Computed values

With LDA, we obtain for a periodic stack of TiO2 and ZrO2 (001) layers sharing one rutile lattice (3 and 3 cation planes in turn, stress-free, space group Amm2, the ideal rutile cell's axes a ≤ b) (remark: not checked against measurements; the cell is polar, so this may be a frozen ferroelectric's response; undoped rutile TiO2 comes out much too soft) an ionic polarization calculated from formal charges of 5.2 μC/cm².